Calculated properties

PBEsol on HSE06 geometries gives aluminum replacing tin (Al_Sn) in rutile SnO2 in No. 136 (charge +1, spin 1, about C1 symmetry, nucleus: Sn with 6 O at 2.02 to 2.24 Å, 2.24 Å from the atom with the most spin) (remark: not a gapped ground state in this method; the isotropic part lacks core polarization) a Fermi contact term of the ¹¹⁹Sn hyperfine interaction of 69.8 MHz and an anisotropic ¹¹⁹Sn hyperfine coupling constant b (A∥ = a + 2b) of 2.15 MHz.
r²SCAN+rVV10 gives monoclinic P21/c HfO2 with 6.25% cation-site La doping and 1.56% of O sites vacant for charge compensation (coherent with the (111) plane of the polar phase at +1% biaxial strain, in its own most stable orientation, one SQS supercell (Hf30La2O63)) an effective CN of La of 6.1, a mean bond distance of La to its bonded neighbours of 2.364 angstrom, an effective CN of Hf of 6.6, a mean bond distance of Hf to its bonded neighbours of 2.119 angstrom, an effective CN of O of 3.3 and a mean bond distance of O to its bonded neighbours of 2.121 angstrom.
rev-vdW-DF2//r²SCAN+rVV10 predicts that H2O adsorbed on amorphous Si3N4 with 4.3 F and 4.3 NH per nm² (coverage 0.86 per nm², reacted: split into OH (on Si) and H (on N), 1 O-H bond opened) (remark: not checked against measurements; one small patch, and a learned potential made the glass; the surface is metastable, as it has a lower form; other products may be lower) has an adsorption energy with surface reaction, referenced to the gas-phase molecule (exothermic negative) of -1.49 eV.
one-shot HSE06 on r²SCAN+rVV10 orbitals and geometries predicts that an unsupported 6-cation-layer Hf0.5Zr0.5O2 (001) slab cleaved from the tetragonal P42/nmc phase (hkl for a 3.6 × 3.6 × 5.2 Å cell, Hf/Zr planes alternating, 2 × (O → NH) per face per 26 Å²) (remark: not checked against measurements; it may have no barrier to the lower form; sensitive to the arrangement of H; only metastable; the k-mesh can miss a band edge) has a depth of the bulk conduction band minimum below the mean vacuum level of the two faces of 1.08 eV.
transition-state theory with Eckart tunneling on ωB97M-V//ωB97X-D3(BJ) predicts that the gas-phase abstraction MoOF4 + SiCl3 → MoOF3 + SiCl3F (remark: not checked against measurements; part of the path wasn't followed, so the barrier may be higher; overstated, as the saddle lies below the reactants) has a log10 of the high-pressure-limit rate constant (cm³ molecule⁻¹ s⁻¹) at 100 °C of -13.9, a log10 of the high-pressure-limit rate constant (cm³ molecule⁻¹ s⁻¹) at 200 °C of -14.1, a log10 of the high-pressure-limit rate constant (cm³ molecule⁻¹ s⁻¹) at 300 °C of -14.2 and a log10 of the high-pressure-limit rate constant (cm³ molecule⁻¹ s⁻¹) at 400 °C of -14.3.
r²SCAN-D4/SMD//B3LYP-D4 predicts that the aqueous cleavage of the Si-O bond of Si(OH)3-OAl(OH)3⁻ (a cluster model of a silicate of Al) by acid hydrolysis with H3O⁺ (1 M etchant, 3 more waters treated explicitly, associative channel) (remark: this method missed its lab check; the change with temperature is unreliable; the metal has fewer neighbors than in many solids, so may react far more easily than its film; the metal may hold too few waters; forms with a further bridge, which can be much lower, were left out) has a base-10 logarithm of the per-bond Eyring rate in s⁻¹ at 80 °C and an etchant concentration of 1 mol L⁻¹ of 0.9 and a base-10 logarithm of the per-bond Eyring rate in s⁻¹ at 160 °C and an etchant concentration of 1 mol L⁻¹ of 2.9.
a mean-field microkinetic model on rev-vdW-DF2 (worse than guessing on published processes) gives thermal Mo ALD on Mo(111) with Mo((CH3)3CN)2(N(CH3)2)2 as the precursor and then O3 as the co-reactant (doses: 10 Pa for 2 s then 100 Pa for 10 s, with 5 s purges) (remark: this model missed its lab check; the model has no sink for the precursor's carbon, so any that stays limits growth; no sign that the precursor is stable; saturation is unsure, as dense layers rebuild the surface; rests on which adsorbates are assumed to crowd each other; the precursor may go on decomposing, so the real window may end far lower; the film may be impure; by-products leave only because the model's crowding weakens their binding) an upper temperature limit of the ALD window (scanned from 50 to 400 °C) of 400 °C.
r²SCAN+rVV10 predicts that [Al(NMe2)3]2 adsorbed on α-cristobalite SiO2(101) with 4.9 single silanols per nm² (molecular adsorption, coverage 0.61 nm⁻²) (remark: this method missed its lab check) has an adsorption energy (negative if bound) of -1.40 eV.
PBE0-D3(BJ)/SMD//B3LYP-D4 with no outer waters predicts that the aqueous conversion of [Zn(C2H3N3)(H2O)5]²⁺ (octahedral, singlet, ligand bound by 1 ring N, protonated at ring N) to [Zn(C2H3N3)(H2O)4]²⁺ (trigonal bipyramidal, singlet, ligand bound by 1 ring N, protonated at ring N) (balanced by liquid water; ligand, in any protonation state: 1,2,3-triazole) (remark: not checked against measurements) has a ΔG° at 25 °C of 6.3 kJ mol⁻¹.
HISS predicts that carbon replacing oxygen (C_O) in monoclinic HfO2 (O site with Hf coordination number 4 and average bond distance 2.20 Å, supercell moment 0 μB for charge 0, 1 μB for charge -1) (remark: one charge is never the lowest (negative U); a lower electronic state was found; one vibration describes it poorly; such values missed their lab check) has a S_HR in charge state 0, from the geometry of charge state -1 of 48, an effective phonon frequency ħΩ for charge state 0 in the 0/-1 configuration coordinate diagram of 40 meV and an effective phonon frequency ħΩ for charge state -1 in the 0/-1 configuration coordinate diagram of 31 meV.
HSE06 on r²SCAN geometries gives a Zn atom (bonded to 4 O; 3.26 Å from the defect) at interstitial H (charge +1; as a hydroxyl; nearest metals Ga at 2.3 Å, Zn at 2.4 Å, Ga at 2.8 Å, In at 3.1 Å and Zn at 3.2 Å) in amorphous In-Ga-Zn oxide (In:Ga:Zn = 4:2:3) (remark: such values missed their lab check; a learned potential made the glass) a ⁶⁷Zn NQCC (C_Q) of 50.9 MHz.
DD-PBE0 on HSE06 geometries gives manganese at an interstitial site (Mn_i) in diamond cubic Si in No. 227 (charge +2, spin 5/2, about Td symmetry, nucleus: Mn with 10 Si at 2.48 to 2.77 Å, part of the defect and with the most spin) (remark: not checked against measurements) a nuclear quadrupole coupling constant of ⁵⁵Mn of 0.00 MHz.
HSE predicts that hexagonal MgB2 (remark: not checked against measurements) has a Fermi surface area (both spin channels included) of 31.4 Å⁻², a mean Fermi velocity v_F of 10.3 ×10⁵ m/s and a DOS at E_F of 0.197 states/(eV atom).
PBE0-D3(BJ) predicts that the gas-phase reaction TiCp(OtBu)3 → TiCp(OH)(OtBu)2 + Me2C=CH2 (remark: not checked against measurements) has a ΔH‡ (298 K), one step of 225.7 kJ mol⁻¹ and a ΔS^‡ for one step at 298 K, 1 bar of 8 J/(mol K).
DFT-LDA predicts that Mn at the (11-22)[1-100] symmetric tilt grain boundary in hcp Ru (substituting for Ru, 1.06 solute atoms per nm²) has a Mn solute magnetic moment of 2.03 μB.
binary-encounter-Bethe (BEB) theory on Hartree-Fock orbitals with an ωB97M-V threshold gives gaseous Si(vinyl)3 (name: trivinylsilicon) (remark: not checked against measurements) a peak electron-impact TICS of 17.8 Å² and an electron energy at the peak of the ionisation cross section of 69 eV.